Computed values

Compound & Space group & Case & Method & Remark & Result \\
\hline
C2NH8Br & P21/m & Ge substituting for N, 1 in 4 & HSE06+D3 & - & cell length a 4.594 Å; lattice parameter b 5.816 Å; c 9.527 Å; ⟨d⟩ from the doped site to its 3 NNs 1.572 Å; relative change in volume per atom 10.57 % \\
La$_2$AuCu$_2$ & P4/mbm & Zn$_\text{Cu}$, 1 of 12 replaced & r2SCAN+rVV10 & doubtful: it includes the strain energy of another functional's geometry & energy of substitution -0.1 eV \\
Mg3Ru3Ga2B & P31m & Hg substituting for Ga, 1 in 6 & DFT (PBEsol) & - & energy of substitution 1.0 eV \\
LuLaO$_2$ & R$\bar{3}$m & (11$\bar{2}$0) surface plane, film thickness 10.1 Å & WC & doubtful: it includes the strain energy of another functional's geometry & surface formation energy 1.7 J/m2 \\
Sc$_3$Pd$_2$In$_3$ & P$\bar{6}$2m & (10$\bar{1}$0) surface plane, film thickness 19.2 Å & optB88-vdW & doubtful: it includes the strain energy of another functional's geometry & surface formation energy 1.5 J/m2 \\
ordered Mg$_{0.75}$Zn$_{0.25}$O & C2/c & Cu$_\text{Zn}$, 1 of 4 replaced & r2SCAN+rVV10 & - & net spin magnetization integrated over the cell 1 μ_B; maximum atom-resolved spin moment 0.694 μ_B \\
Ta$_7$NbPb & Imm2 & - & SevenNet-0 (machine-learned potential) & - & formation energy per atom 0.1 eV per atom \\
Ni$_3$Cu$_2$Ga & Cmmm & - & r2SCAN+rVV10 & - & formation energy per atom -0.2 eV per atom \\
Ir$_2$Ni$_3$ & R$\bar{3}$m & (10$\bar{1}$1) surface plane, film thickness 4.5 Å & PET-OMat-S (machine-learned potential) & - & surface formation energy 2.4 J/m2 \\
MgPdCuO$_4$ & Imma & - & r2SCAN meta-GGA & - & maximum atom-resolved spin moment 0.675 μ_B \\
MnNi3Ga2 & P-3m1 & (10-10) surface, 10.5 Å film & r2SCAN meta-GGA & - & net spin moment 0.8 Bohr magnetons per atom \\
Ir$_4$CoAl$_5$ & P4/mmm & - & DFT (PBEsol) & - & electronic density of states near the Fermi level (within about 0.4 eV) 0.277 states/eV per atom; spin polarization near E$_F$ 5.08 %; maximum atom-resolved spin moment 0.365 μ_B \\
In$_5$Ga$_2$P$_6$As & R3m & P$_\text{i}^{×}$, 42-atom cell, chemical potentials of the pure elements & DFT (PBEsol) & - & E$_{form}$ 2.2 eV \\
WMo7 & P4/mmm & neutral W vacancy, 32-atom cell & r2SCAN meta-GGA & - & average displacement of first-nearest-neighbor atoms away from the defect site -0.014 Å; largest displacement of a host atom 0.029 Å \\
LaHf$_2$Ir$_2$ & I4/mmm & (100) surface plane, film thickness 4.5 Å & DFT-LDA & - & electron work function 3.7 eV \\
BaSnS$_3$ & Pnma & (001) surface plane, film thickness 21.8 Å & MS0 & doubtful: it includes the strain energy of another functional's geometry & surface formation energy 0.6 J/m2 \\
WAlN$_2$ & P3m1 & (11$\bar{2}$0) surface plane, film thickness 6.0 Å & optB88-vdW & doubtful: it includes the strain energy of another functional's geometry & surface formation energy 1.9 J/m2 \\
kagome-staircase Ni$_3$V$_2$O$_8$ & - & Bi$_\text{Ni}$ (site 1 of 2), 1 of 6 replaced & r2SCAN meta-GGA & - & energy of substitution 2.1 eV \\
Ru3Ir2 & P-6m2 & - & r2SCAN+D3(BJ)+SOC & - & electronic density of states near the Fermi level (within about 0.4 eV) 0.859 states/eV per atom \\
Mg14YSc & P4/mmm & neutral Y-on-Sc antisite, 64-atom cell, from the pure elements & DFT-LDA & doubtful: it includes the strain energy of another functional's geometry & E$_{form}$ -0.3 eV \\
TaMo$_4$Se$_{10}$ & P1 & Sb$_\text{Mo}$ (site 3 of 4), 1 of 8 replaced & rVV10 & - & cell length a 5.974 Å; lattice parameter b 6.777 Å; c 9.154 Å; ⟨d⟩ from the doped site to its 6 NNs 2.781 Å; relative change in volume per atom 3.899 % \\
CoPtNi$_3$ & R3m & (11$\bar{2}$0) surface plane, film thickness 6.4 Å & DFT-LDA & - & electron work function 4.6 eV \\
TaNb$_2$O$_6$ & P4$_2$/mnm & (001) surface plane, film thickness 17.5 Å & r2SCAN meta-GGA & - & electronic density of states near the Fermi level (within about 0.2 eV) 0.336 states/eV per atom \\
MgCuP & P6$_3$mc & (11$\bar{2}$0) surface plane, film thickness 11.8 Å & r2SCAN+D3(BJ)-ATM & doubtful: the cells may differ in a second way, such as a distortion that only some of them made, so their differences needn't come from the stated change & calculated band gap 1.0 eV \\
La$_2$Au$_4$GaSi$_3$ & C222 & In$_\text{Si}$ (4-fold site), 1 of 9 replaced & DFT (PBEsol) & - & electronic density of states near the Fermi level (within about 0.4 eV) 0.348 states/eV per atom \\
La$_6$GaSb$_2$ & P$\bar{6}$2m & - & DFT (PBEsol) & - & second-order elastic constant C$_{33}$ 73.14 GPa; second-order elastic constant C$_{44}$ 24.53 GPa; polycrystalline Poisson's ratio ν (Hill average) 0.328; longitudinal wave velocity of the polycrystalline aggregate 3.412 km s⁻¹; v$_t$ (polycrystal) 1.725 km s⁻¹; Debye temperature (elastic) 184.3 K \\
MgAgZn$_2$ & I$\bar{4}$m2 & Ag$_\text{Mg}^{×}$, 32-atom cell, chemical potentials of the pure elements & HSE06 hybrid DFT & doubtful: it includes the strain energy of another functional's geometry & E$_{form}$ 0.1 eV \\
W$_5$As$_4$ & - & slab cut parallel to the (110) plane, thickness t ≈ 14 Å & HSE06 hybrid DFT & - & calculated band gap 0.0 eV \\
MgZrSe2 & P63/mmc & (11-20) surface, 9.3 Å film & r2SCAN meta-GGA & - & electron work function 3.6 eV \\
SrSiV$_2$O$_8$ & P$\bar{3}$ & - & HSE06 hybrid DFT & - & calculated smallest direct gap 4.540 eV; reciprocal of the direction-averaged inverse hole effective mass 1.711 m_0 \\
ZrCo$_2$BSi & I4mm & Zn$_\text{Co}$, 1 of 10 replaced & HSE06 hybrid DFT & - & electronic density of states near the Fermi level (within about 0.4 eV) 0.299 states/eV per atom \\
Co$_2$Pt & C2/m & (100) surface plane, film thickness 7.7 Å & HSEsol & doubtful: it includes the strain energy of another functional's geometry & surface formation energy 2.1 J/m2 \\